crystal; space group; theory; cell volume per atom [Å³/atom]
MgLaCu2; Fm-3m; r²SCAN+SOC; 20.3